Simulation summary

We ran r2SCAN+rVV10 on BiHgLi (space group F$\bar{4}$3m) and found that its E$_{form}$ is -0.26 eV atom⁻¹.

We ran r2SCAN+rVV10 on CsSbSiS$_{4}$ (space group P2$_{1}$/m) and found that its cesium electric field gradient (V$_{zz}$) is 5.57 ×10²¹ V/m², its asymmetry parameter of the electric field gradient at Cs is 0.47, its absolute value of eQV_zz/h at the cesium nucleus is 0.462 MHz, its highest NQR transition frequency for Cs is 0.097 MHz, its antimony electric field gradient (V$_{zz}$) is -15.8 ×10²¹ V/m² and its asymmetry parameter of the electric field gradient at Sb is 0.41.

When beta-TiCl$_{3}$ is calculated with r2SCAN+U+rVV10 shifted to the HSE06 gap, the theoretical E$_{onset}$ − E$_{g}$ is 1.48 eV, the direct-transition absorption onset at α = 10 × 10⁴ cm⁻¹ is 4.05 eV, the direct contribution to the absorption coefficient at 589 nm is 0.00 per μm and the ideal solar cell efficiency for a 0.5 μm thick absorber with direct absorption only is 2.0 %.

We ran r2SCAN meta-GGA on ZnRu$_{2}$YLa (space group Imm2) and found that its reflectivity for light of wavelength 450 nm is 54 %, its reflectivity for light of wavelength 550 nm is 51 %, its reflectivity for light of wavelength 633 nm is 53 % and its reflectivity for light of wavelength 650 nm is 54 %.

We ran r2SCAN meta-GGA on ZrHf$_{3}$N$_{3}$ (space group I$\bar{4}$3m) and found that its 11 component of the elastic stiffness tensor in Voigt notation is 352 GPa, its 12 component of the elastic stiffness tensor in Voigt notation is 157 GPa and its 44 component of the elastic stiffness tensor in Voigt notation is 127 GPa.

When TiRhMnO$_{6}$ (space group P$\bar{3}$1c) is calculated with r2SCAN+U, the Mn 3d projected DOS at the Fermi level (states/eV per Mn atom) is 0.033, the Rh 4d projected DOS at the Fermi level (states/eV per Rh atom) is 0.58, the Ti 3d projected DOS at the Fermi level (states/eV per Ti atom) is 0.031 and the O 2p projected DOS at the Fermi level (states/eV per O atom) is 0.12.

When Nb$_{2}$PuO$_{8}$ (space group C2/m) is calculated with r2SCAN meta-GGA, the Pu magnetic moment is 1.64 μ_B.

We ran r2SCAN meta-GGA on AgBaGe (space group Imm2) and found that its per-atom electron population of the occupied Ba(5p) states is 6.0, its mean energy of the filled barium 5p states measured from the Fermi level is -14.17 eV, its per-atom electron population of the occupied Ag(4d) states is 9.8, its mean energy of the filled silver 4d states measured from the Fermi level is -5.24 eV, its per-atom electron population of the occupied Ge(4s) states is 1.7 and its mean energy of the filled germanium 4s states measured from the Fermi level is -8.40 eV.

We ran r2SCAN+rVV10 on C12H8N6O2S (space group C2/c) and found that its E$_{form}$ is 0.03 eV atom⁻¹.

When TcNbP (space group Pnma) is calculated with r2SCAN meta-GGA, the reflectivity for light of wavelength 450 nm is 56 %, the reflectivity for light of wavelength 550 nm is 55 %, the reflectivity for light of wavelength 633 nm is 55 % and the reflectivity for light of wavelength 650 nm is 55 %.

We ran r2SCAN meta-GGA on HfGeO$_{4}$ (space group I4$_{1}$/a) and found that its mean atoms-in-molecules (AIM) charge on Hf is 2.79 e, its mean atoms-in-molecules (AIM) charge on Ge is 2.52 e and its mean atoms-in-molecules (AIM) charge on O is -1.33 e.

When ordered Mg$_{0.5}$Zn$_{0.5}$Rh$_{2}$Al (space group P4/mmm) is calculated with r2SCAN meta-GGA, the bare conduction-electron plasma energy E$_{p}$ is 5.98 eV, the lowest bare plasma energy over all polarisations is 5.83 eV, the energy of the lowest-lying plasmon is 19.25 eV, the plasmonic quality factor −ε$_{1}$/ε$_{2}$ at 633 nm is 0.12, the solar absorptance α$_{s}$ (opaque) is 40 % and the VLT (10 nm film) is 29 %.